MnNiRhSn (F-43m) by r2SCAN → L* 72, a* value -4, CIE b* 5, metric chroma C*<sub>ab</sub> 7
BBa<sub>2</sub>Pd<sub>6</sub>Sn (R-3m) by r2SCAN → L* 78, a* value -3, CIE b* 10, metric chroma C*<sub>ab</sub> 10
Cu<sub>9</sub>MgSb<sub>2</sub> (R-3m) by r2SCAN → L* 87, a* value 2, CIE b* 3, metric chroma C*<sub>ab</sub> 4
Mg3In6Ga2 (I4/mmm) by r2SCAN → L* 90, a* value -1, CIE b* -1, metric chroma C*<sub>ab</sub> 2
Mg4PdPt2Au (R-3m) by r2SCAN → L* 85, a* value -2, CIE b* 0.00, metric chroma C*<sub>ab</sub> 2
Cu<sub>3</sub>Sr<sub>3</sub>Zn (Cmcm) by r2SCAN → L* 86, a* value -3, CIE b* 8, metric chroma C*<sub>ab</sub> 8
Ga<sub>3</sub>RhSc<sub>4</sub> (P4/mmm) by r2SCAN → L* 79, a* value 0.00, CIE b* 2, metric chroma C*<sub>ab</sub> 2
As<sub>2</sub>Co<sub>2</sub>Eu (I4/mmm) by r2SCAN → L* 74, a* value 2, CIE b* 12, metric chroma C*<sub>ab</sub> 12
C<sub>4</sub>TaTi<sub>4</sub> (I4/m) by r2SCAN → L* 77, a* value 2, CIE b* 8, metric chroma C*<sub>ab</sub> 8
Al<sub>4</sub>BaRh (Pmma) by r2SCAN → L* 75, a* value -1, CIE b* -2, metric chroma C*<sub>ab</sub> 2
La<sub>4</sub>PSe<sub>3</sub> (I4/mmm) by r2SCAN+rVV10 → L* 46, a* value -12, CIE b* -9, metric chroma C*<sub>ab</sub> 15
CInTi<sub>2</sub> (R3m) by r2SCAN → L* 74, a* value 0.00, CIE b* 1, metric chroma C*<sub>ab</sub> 1
C<sub>2</sub>V<sub>3</sub> (P2<sub>1</sub>/m) by r2SCAN → L* 79, a* value -1, CIE b* 7, metric chroma C*<sub>ab</sub> 7
GaMnRh (P6<sub>3</sub>/mmc) by r2SCAN → L* 77, a* value 2, CIE b* 5, metric chroma C*<sub>ab</sub> 5
BaPd3In5 (Cmcm) by r2SCAN → L* 79, a* value 5, CIE b* 6, metric chroma C*<sub>ab</sub> 8
Ir<sub>2</sub>Sn<sub>2</sub>Zn (Immm) by r2SCAN → L* 71, a* value 5, CIE b* 5, metric chroma C*<sub>ab</sub> 7
SrIrCuSi2 (I-4m2) by r2SCAN → L* 69, a* value 17, CIE b* 9, metric chroma C*<sub>ab</sub> 19
MgPt<sub>4</sub> (I4/m) by r2SCAN → L* 85, a* value 0.00, CIE b* 0.00, metric chroma C*<sub>ab</sub> 0.00
CaMgPt2P2 (Pmc21) by r2SCAN → L* 72, a* value 0.00, CIE b* 1, metric chroma C*<sub>ab</sub> 1
Ca2Ag3AuGa4 (P-4m2) by r2SCAN → L* 90, a* value -3, CIE b* 9, metric chroma C*<sub>ab</sub> 9
In<sub>6</sub>Mg<sub>5</sub>Sc (Immm) by r2SCAN → L* 87, a* value 1, CIE b* -1, metric chroma C*<sub>ab</sub> 2
Al<sub>4</sub>CaIr<sub>2</sub> (Pnma) by r2SCAN → L* 81, a* value 3, CIE b* 3, metric chroma C*<sub>ab</sub> 4
AsP<sub>2</sub>Zr<sub>3</sub> (P6<sub>3</sub>/mmc) by r2SCAN → L* 75, a* value 4, CIE b* 13, metric chroma C*<sub>ab</sub> 13
Hf<sub>2</sub>N<sub>6</sub>YZr<sub>3</sub> (C2/m) by r2SCAN → L* 95, a* value -7, CIE b* 23, metric chroma C*<sub>ab</sub> 24
Co<sub>7</sub>Mo<sub>6</sub> mu phase by r2SCAN → L* 82, a* value 3, CIE b* 1, metric chroma C*<sub>ab</sub> 3
Mg2PdBi (Pmma) by r2SCAN → L* 82, a* value 4, CIE b* 1, metric chroma C*<sub>ab</sub> 4
Si<sub>5</sub>Sr<sub>3</sub> (P-62m) by r2SCAN → L* 70, a* value -1, CIE b* -6, metric chroma C*<sub>ab</sub> 6
AlCuMnNi (F-43m) by r2SCAN → L* 73, a* value 1, CIE b* 3, metric chroma C*<sub>ab</sub> 4
GaMgPtZr (F-43m) by r2SCAN → L* 72, a* value 3, CIE b* 2, metric chroma C*<sub>ab</sub> 4
TaNb2Ru (P4/mmm) by r2SCAN → L* 81, a* value 1, CIE b* 2, metric chroma C*<sub>ab</sub> 2
Ag<sub>2</sub>PSe<sub>5</sub> (P1) by r2SCAN+rVV10 → L* 64, a* value -4, CIE b* -4, metric chroma C*<sub>ab</sub> 5
Ag<sub>4</sub>AuPd<sub>4</sub> (I4/mmm) by r2SCAN → L* 81, a* value 0.00, CIE b* 5, metric chroma C*<sub>ab</sub> 5